DFT results

Crystal & Space group & Theory & Product of λ and the phonons' mean square energy in r2SCAN [meV²] & Logarithmic mean energy of the phonons that couple in r2SCAN [meV] \\
\hline
orthorhombic Pt2NiGe (platinum nickel germanide) & Fmmm, #69 & r²SCAN & 24 & 10.9 \\
cubic Mo-Zn compound MoZn7 & Fm-3m, #225 & r²SCAN & 91 & 14.9 \\